Calculated properties

formula	symmetry	functional	result
Au$_{4}$P$_{2}$Sr$_{3}$	C2/m	r²SCAN	Sr 4d PDOS at E$_{F}$ (states/eV/Sr atom) 0.15; Au 5d PDOS at E$_{F}$ (states/eV/Au atom) 0.048; P 3p PDOS at E$_{F}$ (states/eV/P atom) 0.20
Au$_{15}$Ba$_{2}$Pd$_{2}$	R$\bar{3}$m	r²SCAN	Ba 5d PDOS at E$_{F}$ (states/eV/Ba atom) 0.31; Pd 4d PDOS at E$_{F}$ (states/eV/Pd atom) 0.24; Au 5d PDOS at E$_{F}$ (states/eV/Au atom) 0.078
Ca4Mn3TiO10	P1	r2SCAN+U	Ca 3d PDOS at E$_{F}$ (states/eV/Ca atom) 0.003; Mn 3d PDOS at E$_{F}$ (states/eV/Mn atom) 0.14; Ti 3d PDOS at E$_{F}$ (states/eV/Ti atom) 0.003; O 2p PDOS at E$_{F}$ (states/eV/O atom) 0.028
PtTa$_{2}$Ti	P4$_{2}$/mmc	r²SCAN	Ti 3d PDOS at E$_{F}$ (states/eV/Ti atom) 0.59; Ta 5d PDOS at E$_{F}$ (states/eV/Ta atom) 0.37; Pt 5d PDOS at E$_{F}$ (states/eV/Pt atom) 0.19
PPd$_{6}$Zn$_{2}$	P$\bar{6}$2m	r²SCAN	Pd 4d PDOS at E$_{F}$ (states/eV/Pd atom) 0.28; Zn 3d PDOS at E$_{F}$ (states/eV/Zn atom) 0.010; P 3p PDOS at E$_{F}$ (states/eV/P atom) 0.50
RaS$_{2}$SeV	Amm2	r2SCAN+rVV10	Ra 6d PDOS at E$_{F}$ (states/eV/Ra atom) 0.053; V 3d PDOS at E$_{F}$ (states/eV/V atom) 1.15; Se 4p PDOS at E$_{F}$ (states/eV/Se atom) 0.38; S 3p PDOS at E$_{F}$ (states/eV/S atom) 0.25
Sc3RuRh2	P4/mmm	r²SCAN	Sc 3d PDOS at E$_{F}$ (states/eV/Sc atom) 0.31; Ru 4d PDOS at E$_{F}$ (states/eV/Ru atom) 0.24; Rh 4d PDOS at E$_{F}$ (states/eV/Rh atom) 0.22
Mg$_{14}$SiZn	P$\bar{6}$m2	r²SCAN	Zn 3d PDOS at E$_{F}$ (states/eV/Zn atom) 0.006; Si 3p PDOS at E$_{F}$ (states/eV/Si atom) 0.67
Ga$_{2}$InSn	Pmmn	r²SCAN	In 5s PDOS at E$_{F}$ (states/eV/In atom) 0.090; In 5p PDOS at E$_{F}$ (states/eV/In atom) 0.31; Ga 4s PDOS at E$_{F}$ (states/eV/Ga atom) 0.073; Ga 4p PDOS at E$_{F}$ (states/eV/Ga atom) 0.34; Sn 5s PDOS at E$_{F}$ (states/eV/Sn atom) 0.070; Sn 5p PDOS at E$_{F}$ (states/eV/Sn atom) 0.42
As$_{6}$Nb$_{5}$Ti$_{5}$	Amm2	r²SCAN	Ti 3d PDOS at E$_{F}$ (states/eV/Ti atom) 0.68; Nb 4d PDOS at E$_{F}$ (states/eV/Nb atom) 0.91; As 4s PDOS at E$_{F}$ (states/eV/As atom) 0.013; As 4p PDOS at E$_{F}$ (states/eV/As atom) 0.088
Fe$_{2}$Ge$_{2}$La$_{3}$N$_{3}$	I4/mmm	r²SCAN	La 5d PDOS at E$_{F}$ (states/eV/La atom) 0.23; La 4f PDOS at E$_{F}$ (states/eV/La atom) 0.035; Fe 3d PDOS at E$_{F}$ (states/eV/Fe atom) 0.62; Ge 4s PDOS at E$_{F}$ (states/eV/Ge atom) 0.019; Ge 4p PDOS at E$_{F}$ (states/eV/Ge atom) 0.23; N 2p PDOS at E$_{F}$ (states/eV/N atom) 0.044
Sc$_{2}$SeTe	P$\bar{6}$m2	r²SCAN	Sc 3d PDOS at E$_{F}$ (states/eV/Sc atom) 1.01; Te 5s PDOS at E$_{F}$ (states/eV/Te atom) 0.005; Te 5p PDOS at E$_{F}$ (states/eV/Te atom) 0.035; Se 4p PDOS at E$_{F}$ (states/eV/Se atom) 0.043
Ga$_{2}$NbPt	P4/mmm	r²SCAN	Nb 4d PDOS at E$_{F}$ (states/eV/Nb atom) 1.04; Pt 5d PDOS at E$_{F}$ (states/eV/Pt atom) 0.44; Ga 4s PDOS at E$_{F}$ (states/eV/Ga atom) 0.064; Ga 4p PDOS at E$_{F}$ (states/eV/Ga atom) 0.11
tetragonal tungsten bronze Ba$_{3}$O$_{15}$Ta$_{5}$	-	r²SCAN	Ba 5d PDOS at E$_{F}$ (states/eV/Ba atom) 0.015; Ta 5d PDOS at E$_{F}$ (states/eV/Ta atom) 0.43; O 2p PDOS at E$_{F}$ (states/eV/O atom) 0.013
CuPd$_{4}$Te	Cmcm	r²SCAN	Pd 4d PDOS at E$_{F}$ (states/eV/Pd atom) 0.53; Cu 3d PDOS at E$_{F}$ (states/eV/Cu atom) 0.23; Te 5s PDOS at E$_{F}$ (states/eV/Te atom) 0.067; Te 5p PDOS at E$_{F}$ (states/eV/Te atom) 0.85
La6AsP3S2	C2/m	r2SCAN+rVV10	La 5d PDOS at E$_{F}$ (states/eV/La atom) 0.46; La 4f PDOS at E$_{F}$ (states/eV/La atom) 0.067; As 4s PDOS at E$_{F}$ (states/eV/As atom) 0.001; As 4p PDOS at E$_{F}$ (states/eV/As atom) 0.084; P 3p PDOS at E$_{F}$ (states/eV/P atom) 0.064; S 3p PDOS at E$_{F}$ (states/eV/S atom) 0.046